{"compound": "GeS2 in non-crystalline form", "system": "reaction Ge-S + HBr → Ge-Br + H-S of one molecule with one Ge-S bond, one bond chosen as representative, 2.27 Å long, coordination 4 S at the attacked Ge and 2 Ge at the leaving S, angle at that S 82°", "method": "r2SCAN+rVV10", "remark": "not checked against measurements; a learned potential made the glass", "E(pre-reaction complex) − E(empty glass) − E(free molecule) [eV]": -0.34}
{"compound": "AlPt", "space_group": "P213", "system": "freestanding 0.73-nm-thick (100)-oriented thin film, ordered adsorption of 4.2 H atoms per nm² on the upper surface of a film 6 atomic layers thick, both surfaces ending in Al/Pt and cut 0.92 Å above the next Al/Pt layer, current flow at 300 K along the in-plane <100> direction that conducts less", "method": "PBEsol on rescaled r2SCAN geometries", "remark": "not checked against measurements", "G_ball/W [G₀/nm]": 3.09, "ballistic conductance normalised to cross-sectional area [×10¹⁵ S/m²]": 0.328, "ballistic conductance per unit area relative to bulk": 1.57, "(σ/τ)/(σ/τ)_bulk at equal constant τ": 1.37, "ballistic conductance relative to the clean film along the same crystal direction": 0.684}
{"compound": "splitting of adsorbed MoCl3 into adsorbed MoCl2 and one chlorine adatom on Si-terminated Mo3Si(110) with silicon predeposited at an areal density of 17.7 atoms/nm²", "system": "surface cell area 1.35 nm²", "method": "RPBE//rev-vdW-DF2", "remark": "this method puts whole depositions too far uphill; the surface itself rearranges; an adsorbed state may be short-lived; the search may have missed a lower arrangement of the layer", "ΔE_rxn (species adsorbed separately) [eV]": -0.71}
{"compound": "reaction Rh(acac)(cod)* → Rh(acac)* + cod* on Rh(111) precovered with 15.9 Zn per nm²", "system": "1.57 nm² cell, acac: acetylacetonate, cod: 1,5-cyclooctadiene", "method": "r2SCAN+rVV10//rev-vdW-DF2", "remark": "the same calculation in rev-vdW-DF2 missed its lab check on clean surfaces' barriers; the clean surface's value is doubtful; only an estimate, as no saddle converged; the slab's lower magnetic state isn't used; it binds differently on the clean surface", "difference in gas-referenced transition-state energy between the covered and clean surfaces (covered − clean) [eV]": 2.17}
{"compound": "luzonite Ga0.75Al0.25As", "space_group": "P-43m", "system": "interstitial lithium (Li_i), chemically ordered alloy, elemental reservoirs (Δμ_i = 0 for all species)", "method": "r2SCAN with HSE06 band edges", "remark": "a lower state may be missing; not checked against measurements", "formation energy with the Fermi level at midgap [eV]": -0.40, "stable charge state q at midgap E_F [e]": 1}
{"compound": "Si(111) slab with every first-layer Si singly terminated by Cl", "system": "surface Si atom (bonded to 3 Si, and to F of the adsorbate; 2.1 Å below the adsorbate-free surface's top heavy atom) beside reacted ClF3 (split into Cl (on Si), 2 × F (on Si) and Cl2FSi (with Cl2Si from the slab, with no bond to the surface)), 0.87 nm⁻² coverage", "method": "HSE06 ΔSCF on r2SCAN+rVV10 geometries", "remark": "other products may be lower", "BE(Si 2p3/2) relative to E_vac of the surface prior to adsorption (single-line experimental calibration) [eV]": 106.11, "Si 2p3/2 relative binding energy (substrate line set to zero) [eV]": 0.88}
{"compound": "amorphous In-Zn oxide (In:Zn = 1:2)", "system": "O atom (bonded to 1 In and 3 Zn; 3.10 Å from the defect) at an O vacancy holding one H (charge -1; as H on metal; the missing O was bonded to 2 In and 2 Zn; nearest metals Zn at 1.9 Å, In at 2.1 Å, Zn at 2.4 Å, In at 2.5 Å and Zn at 2.9 Å)", "method": "LAK on r2SCAN geometries", "remark": "such values missed their lab check; a learned potential made the glass; it may ionize in a larger cell; metals trap two of the electrons, and in HSE06 such forms are almost never as stable as charge +1; includes a lasting rearrangement of the glass", "¹⁷O NMR quadrupolar coupling parameter C_Q [MHz]": 3.29}
{"compound": "wurtzite aluminium nitride", "system": "pair made of beryllium at the aluminum position and oxygen at the nitrogen position (Be_Al–O_N), ground-state structure at each charge state q", "method": "r2SCAN", "remark": "not checked against measurements", "defect relaxation volume for q = 0 [Å³]": -4.1, "biaxial strain coefficient of the formation energy, (001) plane, tensile strain positive, charge state q = 0 [meV/%]": 54, "strain derivative of the defect formation energy for uniaxial stress along [100] (tensile strain positive), charge state 0, minimum over defect orientations [meV/%]": 1, "highest slope of formation energy vs. tensile strain among defect orientations, uniaxial stress along [100], charge 0 [meV/%]": 55}
{"compound": "wurtzite gallium mononitride", "system": "pair made of boron at the gallium position and oxygen at the nitrogen position (B_Ga–O_N), charge +1, Cs symmetry, local vibrational mode: the 10th highest of 10, in a phonon gap", "method": "r2SCAN", "fraction of the mode's kinetic energy localized on the defect's O atom": 0.38, "mode KE fraction on one Ga at 1.93 Å from defect O (max. of 3 values)": 0.10, "mode KE fraction on one Ga at 1.93 Å from defect O (2nd highest of 3 values)": 0.09, "squared amplitude of the normalised mass-weighted eigenvector on a Ga atom 1.93 Å from the defect O, 3rd largest of 3 such values": 0.09, "tilt of the defect O atom's oscillation direction away from the c-axis [degrees]": 71}
{"compound": "interstitial H near the interface of amorphous Al2O3 on amorphous SiO2", "system": "4.3 Å into the amorphous SiO2 from interface 2, bonded to 1 O at charge +1, bonded to 1 Si at charge -1", "method": "HSE06", "remark": "one site in one model; shallow levels aren't counted; its depth differs with its charge", "thermodynamically stable charge state with E_F at the valence band maximum of amorphous Al2O3 [e]": 1, "q(E_F = E_CBM), a-Al2O3 [e]": -1}
{"compound": "amorphous ternary oxide containing gallium and zinc in a mole ratio of 1 to 1", "system": "O atom (bonded to 2 Ga and 2 Zn; 2.59 Å from the defect) at an O vacancy (charge +2; the missing O was bonded to 2 Ga and 1 Zn; nearest metals Ga at 1.8 Å, Zn at 2.5 Å, Ga at 2.6 Å, Ga at 2.7 Å and Ga at 3.4 Å)", "method": "HSE06 on r2SCAN geometries", "remark": "such values missed their lab check; a learned potential made the glass; includes a lasting rearrangement of the glass", "¹⁷O NMR quadrupolar coupling parameter C_Q [MHz]": -4.31}
{"compound": "the product complex of the gas-phase protolysis Ni(CH2CHCH2)Cp + PH3 → Ni(PH2)Cp + CH3CHCH2", "system": "singlet", "method": "ωB97M-V//ωB97X-D3(BJ)", "remark": "not checked against measurements", "ΔH_298 with respect to the isolated reactants [kJ mol⁻¹]": -46.7}
{"compound": "interstitial H near the interface of orthorhombic Hf0.5Zr0.5O2(100) on amorphous SiO2", "system": "6.2 Å into the orthorhombic Hf0.5Zr0.5O2 from interface 2, bonded to 1 O at charge +1, bonded to 1 Hf + 1 Zr at charge -1", "method": "TASK", "remark": "one site in one model; a metastable level in HSE06; the H stays a proton, with its electrons on the stack's own atoms; its depth differs with its charge; the same calculation in HSE06 missed its lab check", "Fermi energy, from the orthorhombic Hf0.5Zr0.5O2 VBM, at which charge states +1 and 0 are equally stable [eV]": 4.84}
{"compound": "germanium-I", "system": "sulfur–vacancy pair (S_Ge–V_Ge), at the measured lattice, charge -1, spin 1/2, about Cs symmetry, nucleus: Ge with 4 Ge at 2.45 to 2.51 Å, 4.44 Å from the atom with the most spin, mean of 2 alike", "method": "HSE06", "remark": "probably depends on the cell's size; sensitive to the k-mesh; the isotropic part lacks core polarization", "isotropic hyperfine coupling A_iso of the ⁷³Ge nucleus [MHz]": -7.51, "⁷³Ge dipolar hyperfine constant T (A∥ = a_iso + 2T) [MHz]": -0.82}
{"compound": "SiH2Cl adsorbed on Ni-terminated δ-Ni2Si(100) (axes b < a < c) precovered with 2.9 CH2CHCH2 per nm²", "system": "1.05 nm² cell", "method": "rev-vdW-DF2", "remark": "the layer rearranges into a higher form than its reference, and a lower one may exist", "Bader net charge Q_ads [e]": -0.01, "Δφ on adsorption [eV]": 0.27, "highest harmonic vibrational frequency of the adsorbate [cm⁻¹]": 2140}
{"compound": "β-Si3N4(0001) with 6.0 Cl and 6.0 NH per nm²", "system": "etch step (*N)2(*NH)SiCl + HF(g) + HF(g) → (*N)2SiClF + *NH2 + HF(g) (HF breaking the Si-N back bond (to *NH), with a second HF as the proton's relay), 1.50 nm² cell", "method": "transition-state theory on rev-vdW-DF2//r2SCAN+rVV10", "remark": "r2SCAN+rVV10 missed its lab check on barriers; a higher saddle may lie on the way; the path runs on past a lower adduct; the products lie above the transition state", "common logarithm of the rate coefficient in s⁻¹ for crossing the barrier from the adsorbed state at 25 °C": -15.5, "common logarithm of the rate coefficient in s⁻¹ for crossing the barrier from the adsorbed state at 250 °C": -3.8, "common logarithm of the rate coefficient in s⁻¹ for crossing the barrier from the adsorbed state at 600 °C": 2.4}
{"compound": "breaking of the silicon-silicon bond in SiH(SiH3)2-SiH3 (a molecular model of silicon) by the OH⁻ ion in water", "system": "no additional explicit H2O molecules, 1 mol/L etchant, associative route", "method": "ωB97M-V/SMD//B3LYP-D4", "remark": "this method missed its lab check; with so few waters the barrier may be far off", "Δ‡G at 25 °C (greatest increase from the reactants or any preceding local minimum) [kJ mol⁻¹]": 30.3, "decadic logarithm of the Eyring–Polanyi rate per bond in s⁻¹ at 25 °C with etchant at 1 mol dm⁻³": 7.5, "log_10 of the per-bond second-order Eyring rate constant (M⁻¹ s⁻¹) at 25 °C in the dilute limit": 7.5}
{"compound": "reaction W(CH3)6* → W(CH3)5* + CH3* on Si-terminated tetragonal WSi2(112) precovered with 4.8 CH3 per nm²", "system": "surface cell area 1.24 nm²", "method": "rev-vdW-DF2", "remark": "this method missed its lab check on clean surfaces' barriers; the layer rearranges into a higher form than its reference, and a lower one may exist", "intrinsic activation energy of the surface step, from the adsorbed reactant [eV]": 1.13, "E_TS relative to the gas-phase reactant [eV]": 0.78, "difference in gas-referenced transition-state energy between the covered and clean surfaces (covered − clean) [eV]": 1.26}
{"compound": "a-Si:H (10% H, H12Si108 cell)", "system": "reaction Si-Si + H2S → Si-SH + H-Si of one molecule with one Si-Si bond, at a 2.41 Å bond chosen as representative, where the Si under attack is bound to 4 Si and the departing Si to 4 Si, the latter's back bonds at 90°, 107° and 118° to the bond", "method": "r2SCAN on r2SCAN+rVV10 geometries", "remark": "barely checked against measurements; a learned potential made the glass; some cells of the glass have a lower form; probably about 0.2 eV too low, to judge by coupled cluster on molecules", "reaction barrier measured from the free molecule and the empty glass [eV]": 1.92}
{"compound": "clean Mo(110)", "system": "ordered monolayer of the phosphonic acid C6H2F5O3P (R-PO(OH)2 → RPO3H* + ½ H2, R = pentafluorophenyl)", "method": "r2SCAN+rVV10 on rev-vdW-DF2 geometries", "remark": "this kind of calculation missed its lab check", "grafting density giving the lowest per-molecule energy (of 2.86, 3.58 and 4.09) [molecules/nm²]": 4.09}
{"compound": "the gas-phase protolysis Ti(CH3)2Cp2 + CH3OH → Ti(CH3O)(CH3)Cp2 + CH4", "method": "ωB97M-V//ωB97X-D3(BJ)", "remark": "this method missed its lab check on activation energies", "enthalpy of activation at 298 K (singlet pathway, from separated reactants) [kJ mol⁻¹]": 71.5}
{"compound": "zinc-blende indium monophosphide", "system": "pair made of magnesium at the indium position and sulfur at the phosphorus position (Mg_In–S_P), defect charge of 0", "method": "r2SCAN", "avg. Bader charge (3 P sites, 3.2 Å from defect center) [e]": -1.06, "avg. Bader charge (3 In sites, 3.3 Å from defect center) [e]": 0.88, "avg. Bader charge (6 In sites, 4.4 Å from defect center) [e]": 0.82, "avg. Bader charge (2 P sites, 5.2 Å from defect center) [e]": -0.82}
{"compound": "Mg3CdTe4", "space_group": "P-43m", "system": "Cr on Cd's site, an ordered alloy, in the growth that favours it most, with chemical potentials relative to the elements of 0 eV for Cr and -0.23 eV for Cd", "method": "r2SCAN+rVV10 with HSE06 band edges", "remark": "not checked against measurements", "formation energy at the VBM for charge state +2 [eV]": 0.37, "formation energy at the VBM for charge state +1 [eV]": 0.33, "formation energy at the VBM for charge state 0 [eV]": 0.99, "formation energy at the VBM for charge state -1 [eV]": 2.84, "formation energy with the Fermi level at midgap [eV]": 0.99}
{"compound": "La_i in amorphous Zn2SiO4", "system": "charge q = +3, E_F − E_VBM = E_g/2, mean of the per-cell minimum-energy sites", "method": "HSE06 on r2SCAN geometries", "remark": "not checked against measurements; a learned potential made the glass", "solution energy relative to a free La atom [eV]": -11.27}
{"compound": "amorphous ternary oxide containing gallium and zinc in a mole ratio of 5 to 1", "system": "Ga atom (bonded to 4 O; 3.31 Å from the defect) at an O vacancy holding two H (charge 0; as two H on metals; the missing O was bonded to 2 Ga and 1 Zn; nearest metals Ga at 1.7 Å, Ga at 1.9 Å, Zn at 2.0 Å, Ga at 3.0 Å and Ga at 3.2 Å)", "method": "r2SCAN", "remark": "such values missed their lab check; a learned potential made the glass", "⁷¹Ga quadrupole coupling C_Q (eQV_zz/h) [MHz]": -13.5, "η (EFG)": 0.58}
{"compound": "Nd-substituted BaZrO3 perovskite (2 Nd replacing Ba, 1 Ba vacancy, 8-f.u. cell)", "system": "lowest-energy supercell configuration found, free of stress, orthorhombic Pmm2, pseudocubic cell edges a ≤ b ≤ c", "method": "LDA", "remark": "not checked against measurements; the cell is polar, so this may be a frozen ferroelectric's response; includes local shifts around the defects", "ionic contribution to the polarization based on formal charges [μC cm⁻²]": 16.3}
{"compound": "HfZrO4", "space_group": "Pc", "system": "N on O's site next to Sc on Hf's site, polar orthorhombic phase, Hf and Zr in alternate (001) planes, charge +1, at a 3-fold site of O, C1 symmetry", "method": "r2SCAN", "nitrogen–oxygen bond distance in the defect center [Å]": 1.400, "total spin magnetic moment [μ_B]": 1}
{"compound": "amorphous HfO2 with 6.7 OH per nm², then with OH replaced by Cl at 0.8 per nm²", "system": "recoil ejection of HfCl from the surface, 14.72 eV recoil of HfCl as a whole along the outward surface normal, 6 Hf-O bonds to the surface, Hf 2.19 Å below the highest atom, 1.19 nm² cell, 0 K, single trajectory, departing fragment = kicked atoms plus any ligands still attached, minus any atoms that broke away", "method": "r2SCAN molecular dynamics", "remark": "may be off, as the trajectory didn't conserve energy well; a learned potential made the glass", "height gained by the departing fragment at t = 14.8 fs [Å]": 0.53, "height gained by the departing fragment at t = 29.8 fs [Å]": 1.00, "height gained by the departing fragment at t = 47.8 fs [Å]": 1.51, "height gained by the departing fragment at t = 68.8 fs [Å]": 2.04, "height gained by the departing fragment at t = 88.3 fs [Å]": 2.51, "height gained by the departing fragment at t = 116.8 fs [Å]": 3.02}
{"compound": "SiO2 on Si0.75Ge0.25(110) strained to Si", "system": "O atom (bonded to 1 P at 1.61 Å and 1 Si at 1.63 Å with an angle of 152°; bonded to the added P; 1.8 Å into the amorphous SiO2 from the interface) at a Si dangling bond (backed by two O and one Si) with P in place of the Si (charge 0; 1.5 Å into the amorphous SiO2 from the interface) in a stack", "method": "HSE06 ΔSCF", "remark": "atoms' shifts narrowly missed their lab check; one small model of the interface", "O 1s CLS vs. the same atom with the defect absent [eV]": 0.12}
{"compound": "[Fe(C6H4O2)(OH)(H2O)2]⁻ anion in water", "system": "trigonal bipyramidal, quintet, ligand bound by 2 phenolic O; ligand, in any protonation state: catecholate", "method": "ωB97M-V/SMD//B3LYP-D4 with 12 explicit outer waters", "total outer-water charge (IAO) [e]": -0.34}
{"compound": "indium gallium zinc oxide", "space_group": "P2/m", "system": "pair made of lithium at the zinc position and magnesium at the zinc position (Li_Zn–Mg_Zn), Ga and Zn ordered in rows, charge +1, spin 1, about Cs symmetry, nucleus: Ga with 5 O at 1.87 to 2.12 Å, 1.92 Å from the atom with the most spin, mean of 2 alike", "method": "HSE06", "nuclear quadrupole coupling constant (NQCC) of gallium-69 [MHz]": 12.9, "quadrupole asymmetry parameter": 0.85, "local spin population from Voronoi analysis [electrons]": -0.011, "PAW-sphere s spin population of the atom [electrons]": -0.005, "p contribution to the site's PAW-sphere spin magnetisation [electrons]": -0.010}
{"compound": "amorphous In-Ga-Zn oxide (In:Ga:Zn = 2:1:1)", "system": "O atom (bonded to 2 In, 1 Ga and 1 Zn; 3.85 Å from the defect) at an O vacancy holding one H (charge +1; as H on metal; the missing O was bonded to 3 In and 1 Zn; nearest metals In at 2.0 Å, Zn at 2.0 Å, In at 2.3 Å, In at 2.4 Å and Ga at 3.2 Å)", "method": "r2SCAN", "remark": "not checked against measurements; a learned potential made the glass; without the cell's charged background, about 0.2 eV higher per unit of positive charge; with the core hole its sign may differ", "initial-state contribution to the O 1s binding energy shift from the average over O atoms in the defect-free film [eV]": -0.12, "O 1s BE shift (initial state only, same atom, defective minus pristine) [eV]": 0.05}